Calculated properties

HSE06 hybrid DFT predicts that Sc7In3N2 in Cmmm (temperature: 750) has a fractional four-phonon scattering rate Γ_4/Γ_tot of heat-carrying phonons at 750 K from the HSE06 Boltzmann transport equation (BTE) of 10.0 % and a cutoff MFP giving half of the total lattice thermal conductivity at 750 K by the BTE with the HSE06 hybrid functional of 17.9 nm.